Computed values

compound; space group; method; maximum piezoelectric energy-harvesting figure of merit (FOM) [GPa]
AgC12N2H8Cl; C2; r²SCAN+rVV10 and r²SCAN; 0.28
C6H8MnO4S2; P21212; r²SCAN+rVV10 and HSE06; 0.23
C6H15NO8; P21; r²SCAN+rVV10 and r²SCAN; 0.37
CaBi2PdO6; R3; r2SCAN meta-GGA; 74.5
HgAsP; R3m; r²SCAN+rVV10 and r²SCAN; 0.24
BaNb2F12; P1; r2SCAN meta-GGA; 2.8
NH4MnAs3S6; R3; r²SCAN and PBEsol+U; 0.54
InB3O6; C2; r2SCAN meta-GGA; 31.7